Computed values

r²SCAN predicts that the (001) surface of NaHoP4O12 [P21/c] has a surface energy of 0.81 J/m².
r²SCAN gives the (011) surface plane of orthorhombic Y3Ge8 [#71] a surface energy of 0.77 J/m².
PBEsol predicts that the (001) surface of Ta17Zn5 [P2/m] has a surface energy of 1.36 J/m².
r²SCAN+rVV10 gives the (001) surface of Lu2NiGe6 [C2/m] (no spin) a surface energy of 1.47 J/m².
r²SCAN gives the (201) surface of ErScNi [Pnma] (no spin) a surface energy of 1.34 J/m².
r²SCAN gives the (11-1) surface of RbCu2TaS4 [C2/m] a surface energy of 0.27 J/m².
r²SCAN gives the (112) surface plane of tetragonal LaRhPdSi2 [#119] a surface energy of 1.30 J/m².
r²SCAN+rVV10 predicts that the (21-30) surface plane of trigonal ScAl3Te6 [#163] has a surface energy of 0.40 J/m².
r²SCAN gives the (120) surface of Sc5MgCu4 [P4/m] a surface energy of 1.47 J/m².
r²SCAN+U+rVV10 gives the (001) surface plane of triclinic CuSiO3 [#2] a surface energy of 0.87 J/m².
r²SCAN gives the (331) surface plane of cubic ZrNi4Zn [#216] (nonmagnetic calculation) a surface energy of 2.32 J/m².
r²SCAN predicts that the (001) surface plane of orthorhombic Ti2TcAl [#63] has a surface energy of 2.45 J/m².